At the HSE06 level, a (100) thin film of indium monophosphide (ca. 14 Å thick, outermost phosphorus exchanged for arsenic) shows a calculated E<sub>g</sub> of 1.6 eV.
At the PBEsol+SOC level, Ni3Sn-type UPt<sub>3</sub>(0001) (d<sub>slab</sub> = 7.4 Å) shows a D(E) averaged from about 0.2 eV below to about 0.2 eV above E<sub>F</sub> of 1.709 states/eV per atom, a largest local spin magnetic moment μ<sub>spin</sub> of 1.235 Bohr magnetons and a maximum magnitude of the site-projected orbital moment of 1.664 Bohr magnetons.
According to PBEsol, antimony replacing bismuth (next to 4 Bi and 8 Th) in ThBi (space group Imma) (1 out of 16) has a D(E) averaged from about 0.4 eV below to about 0.4 eV above E<sub>F</sub> of 0.986 states/eV per atom.
At the r2SCAN level, MoPt<sub>2</sub>Si<sub>3</sub> (space group Pmc2<sub>1</sub>) shows a D(E) averaged from about 0.4 eV below to about 0.4 eV above E<sub>F</sub> of 0.207 states/eV per atom.
According to HSEsol, the (100) surface of V2Ni3 (space group Cmcm) (19.0 Å film) has a calculated E<sub>g</sub> of 0.0 eV.
At the PET-OMat-S (machine-learned potential) level, Pt<sub>3</sub>Bi<sub>4</sub>Te<sub>2</sub> (space group P31m) shows a lowest ω<sub>opt</sub>(Γ) (< 0 if imaginary) of 48.99 cm-1.
At the HSE06 level, an ultrathin sheet of Mn<sub>3</sub>PtS<sub>8</sub> (space group R-3m) (thickness 1 layer) shows an ionization potential (IP) of 6.2 eV.
According to WC, the (10-10) surface of SrSn2Se3 (space group P-3m1) (3.7 Å film) has a calculated direct band gap of 0.553 eV.
At the HSE06 level, Ti<sub>5</sub>Pt<sub>4</sub>Pd(110) (space group P4/mmm) (d<sub>slab</sub> = 5.9 Å) shows a workfunction of 3.9 eV.
At the HSE06 level, the (010) surface of SrCuInSe3 (space group P21/m) (8.1 Å film) shows an electron affinity (EA) of 3.5 eV.
According to r2SCAN, a neutral H interstitial in La2Rh3AuGa4 (space group P-4m2) (30-atom cell, from the pure elements) has a defect formation energy of 0.0 eV.
At the PBEsol level, sulfur replacing arsenic in chromium diarsenide (space group Pnn2) (1 out of 24) shows a calculated occupied-unoccupied gap of 0.000 eV.
At the HSE06 level, the (10-10) surface of BaAu5 (space group P6/mmm) (12.0 Å film) shows a workfunction of 4.6 eV.
According to HSE06, In<sub>4</sub>Al<sub>2</sub>P<sub>3</sub>As<sub>3</sub> (space group P3m1) has a calculated largest energy gap near the Fermi level of 1.413 eV and a calculated occupied-unoccupied gap of 1.413 eV.
According to PBEsol+DMFT, V substituting for Ti in SnB2TiO6 (space group R-3) (1 in 4) has a maximum dynamically screened moment of a d shell in the paramagnetic state of 1.007 Bohr magnetons and a largest unscreened (instantaneous) d-shell local moment of 1.529 Bohr magnetons.
At the r2SCAN level, Ti<sub>2</sub>W<sub>2</sub>AlC<sub>3</sub> (space group P6<sub>3</sub>mc) shows a D(E) averaged from about 0.4 eV below to about 0.4 eV above E<sub>F</sub> of 0.279 states/eV per atom.
At the PBEsol level, sulfur replacing phosphorus in trimolybdenum phosphide (space group C2) (1 out of 8) shows a substitutional energy of 0.8 eV.
According to r2SCAN+SOC, Y<sub>4</sub>As<sub>3</sub>Te (space group P6<sub>3</sub>/mmc) has a D(E) averaged from about 0.4 eV below to about 0.4 eV above E<sub>F</sub> of 0.249 states/eV per atom.
At the PBEsol level, CaLa<sub>3</sub>Pt<sub>2</sub>(110) (space group Pmc2<sub>1</sub>) (d<sub>slab</sub> = 4.3 Å) shows a D(E) averaged from about 0.2 eV below to about 0.2 eV above E<sub>F</sub> of 1.026 states/eV per atom.
At the HISS level, SrCuInS<sub>3</sub>(010) (space group P2<sub>1</sub>/m) (d<sub>slab</sub> = 7.8 Å) shows a calculated direct band gap of 3.045 eV.
According to WC, Rh substituting for W in Ba3W2O9 (space group R-3c) (1 in 4) has a total magnetic moment per cell of 3 Bohr magnetons and a largest local spin magnetic moment μ<sub>spin</sub> of 1.243 Bohr magnetons.
According to r2SCAN, Ga<sub>4</sub>BP<sub>5</sub>(11-20) (space group R3m) (d<sub>slab</sub> = 3.7 Å) has an electron affinity (EA) of 3.8 eV.
At the PBEsol level, V<sub>2</sub>WB<sub>6</sub> (space group P6/mmm) shows a D(E) averaged from about 0.4 eV below to about 0.4 eV above E<sub>F</sub> of 0.441 states/eV per atom.
According to r2SCAN, a neutral gallium monovacancy in ordered In<sub>0.25</sub>Ga<sub>0.5</sub>Al<sub>0.25</sub>As (space group Amm2) (pure-element reservoirs, 64-atom supercell) (remark: doubtful) has a defect formation energy of 3.7 eV.